Calculated properties

interstitial O near the monoclinic ZrO<sub>2</sub>(001)/amorphous SiO<sub>2</sub> interface, 3.6 Å into the monoclinic ZrO2 from interface 1, bonded to 1 O + 3 Zr at charge +2, bonded to 3 Zr at charge -2 by HSE06 (remark: one site in one model; a metastable level; its depth differs with its charge; this method missed its lab check) => ε(+2/+1) − E<sub>VBM</sub> (monoclinic ZrO<sub>2</sub>) 1.91 eV, (+2/+1) charge transition level below the CBM of monoclinic ZrO<sub>2</sub> 3.30 eV, trap energy E<sub>T</sub> − E<sub>V</sub> for the +2/+1 transition, with respect to the a-SiO<sub>2</sub> valence band 2.47 eV, separation between the amorphous SiO<sub>2</sub> conduction-band edge and the +2/+1 trap level, E<sub>C</sub> − E<sub>t</sub> 5.00 eV
gaseous GaEt2Cl, name: chlorodiethylgallium by binary-encounter-Bethe (BEB) theory on Hartree-Fock orbitals with an ωB97M-V threshold (remark: this method missed its lab check) => peak total electron-impact ionisation cross-section 17.2 Å²
amorphous indium-gallium oxide (1:5 In:Ga), 14 O atoms (those within 4 Å of the defect) at an O vacancy holding one H (charge -1; as H on metal; the missing O was bonded to 3 Ga; nearest metals Ga at 1.7 Å, Ga at 1.8 Å, Ga at 2.2 Å, In at 3.2 Å and Ga at 3.4 Å) by r2SCAN (remark: not checked against measurements; a learned potential made the glass; metals trap two of the electrons, and in HSE06 such forms are almost never as stable as charge +1; without the cell's charged background, about 0.2 eV higher per unit of positive charge) => initial-state ⟨E<sub>B</sub>(defect) − E<sub>B</sub>(no defect)⟩ for the O 1s level of the same atoms 0.02 eV
(-111)-oriented monoclinic HfO<sub>2</sub> after surface hydroxylation (2.3 × 10¹⁴ terminal and 2.3 × 10¹⁴ bridging OH groups/cm²), C atom (in C9H17HfN2O3; bonded to H, 2 C and Hf; one of 5 alike) of the adsorbed product of the step O-Hf(C5H5)(NMe2)2* + O3 → O-Hf(C5H5)(NMe2)(NMeCH2-OOOH)* (earlier: HfCp(NMe2)3 binds at O-H and loses NMe2 as HNMe2), coverage 0.76 × 10¹⁴ cm⁻² by PBEsol ΔSCF on r2SCAN+rVV10 geometries (remark: not checked against measurements; the product may have lower forms) => ΔE<sub>B</sub>(C 1s) vs. C bonded to H, 2 C and Hf in HfCp(NMe2)3(g) -0.26 eV
Zn-doped Ru(0001)/bilayer graphene coincidence interface, one solute per 0.82 nm² of interface, 13:16 surface-cell match, rotation angle 13.9°, graphene under -1% and -1% in-plane strain by RPBE+D4 (remark: not checked against measurements; an idealized interface, with no sites tried inside the graphene; its dispersion energy is unsure; its electronic state is unsure) => solute segregation energy to the lowest-energy site from a substitutional site in bulk Ru (negative if bound) -1.35 eV
α-aluminum(III) oxide (R-3c, No. 167), (Y<sub>Al</sub>–C<sub>O</sub>) defect complex, charge +3, spin 1/2, about C1 symmetry, nucleus: Al with 5 O at 1.83 to 1.99 Å and 1 C at 2.19 Å, 2.19 Å from the atom with the most spin by PBEsol on HSE06 geometries => ²⁷Al C<sub>Q</sub> 5.39 MHz, ∫(ρ↑ − ρ↓) dV over the atom's Voronoi cell 0.025 electrons
zirconium(IV) carbide (Fm-3m, No. 225), rhodium diffusion by exchange with a vacancy, substituting for C, as a complex with a vacant C site by optB86b-vdW on r2SCAN geometries (remark: the same calculation in r2SCAN missed its lab check) => extrinsic diffusion activation energy (fixed vacancy concentration) 2.39 eV
Si(100)-(2×1), with one H on each dimer atom, band of the torsion of CH3 bonded to C (2 modes per cell) at the reacting site after the step Si-H* + Mo(NtBu)2(NMe2)2 → Si-Mo(NtBu)2(NMe2)* + HNMe2, 1.2 nm² cell by rev-vdW-DF2 (remark: the product may have lower forms) => intensity-weighted mean harmonic frequency 285 cm⁻¹